WC run on La4CuZn (P4/mmm), (110) surface, 5.2 Å film finished: density of states within about 0.2 eV of the Fermi energy = 1.406 states/eV per atom
r2SCAN meta-GGA run on Co4AgAl5 (No. 123), (110) facet, 4.0-Å-thick slab finished: E_surf = 2.18 J/m2
PET-OMat-S (machine-learned potential) run on SrPdAgAs2 (P4/nmm) (remark: without LO-TO splitting) finished: highest optical phonon frequency at Γ = 203 cm⁻¹
DFT (PBEsol) run on Ba3RhC3N3 (No. 176), (0001) facet, 5.7-Å-thick slab finished: ionization energy = 2.04 eV